Calculated properties

[r2SCAN meta-GGA] niobium carbide NbC in Fm-3m, scandium impurity atoms dissolved, rich limits from the elemental reference phases or the onset of spontaneous vacancy formation, neglecting secondary compound phases (remark: this method missed its lab check; this route is in doubt): Nb-rich equilibrium activation enthalpy of diffusion via V_Nb, with its most stable site as the zero of energy = 8.22 eV, activation energy for Nb-vacancy-mediated diffusion at equilibrium under C-rich conditions, referenced to the most stable site = 8.16 eV
[optB86b-vdW on r²SCAN geometries] Nb4N3 in I4/mmm, dissolved Ge, rich limits set by the pure elements or spontaneous vacancies, ignoring other compounds (remark: the same calculation in r2SCAN missed its lab check): Nb-rich equilibrium activation enthalpy of diffusion via V_Nb, with its most stable site as the zero of energy = 5.12 eV, activation energy for Nb-vacancy-mediated diffusion at equilibrium under N-rich conditions, referenced to the most stable site = 3.11 eV